[r2SCAN+rVV10] t-HfO₂ (101) slab in vacuum (P42/nmc, 3 cation layers), indices based on a 3.6 × 3.6 × 5.2 Å unit cell, bare surfaces (remark: this method missed its lab check): cation layer 1–2 spacing change vs. bulk (layer 1 at surface, avg. of both sides) = -2.0 %